Sc(CH3)Cl2* → ScCl2* + CH3* on Al/Sc-terminated Al3Sc(111) was studied in RPBE//rev-vdW-DF2 (remark: this method puts whole depositions too far uphill), where its surface reaction energy ΔE, each adsorbate in its own cell equals 0.07 eV. the reaction CHCO* → CH* + CO* on Mo(110) was studied in optB88-vdW//rev-vdW-DF2 (remark: not checked against measurements), where its surface reaction energy ΔE, each adsorbate in its own cell equals -0.26 eV. The etch step (*Si)2(*SiF)GeF → the surface without it + GeF2(g) (GeF2 leaving, with its neighbour's F; Ge in place of the reacting Si atom) on (2×1) Si(100) with F on every dimer atom, one each (lateral cell area of 1.18 nm²) was studied in rev-vdW-DF2//r2SCAN+rVV10 (remark: not checked against measurements; for the first to leave a perfect terrace), where its ΔE to the adsorbed final state, prior to desorption equals 3.34 eV. The reaction Ru(dmbd)(CO)3 → C9H9O3Ru* + H* (by C-H scission; Ru(dmbd)(CO)3 = tricarbonyl(2,3-dimethylbutadiene)ruthenium) at a full inhibitor layer of bis(dimethylamino)dimethylsilane (bound by SiMe2(NMe2)2 → SiC6H17N2* + ½ H2; 1.9 per nm²) on pristine Ru(0001) (lateral cell area: 1.57 nm²) was studied in rev-vdW-DF2//r2SCAN+rVV10 (remark: not checked against measurements; the inhibitors move aside, over an unknown barrier), where its reaction energy to the adsorbed products, relative to the separated reactants equals 0.20 eV.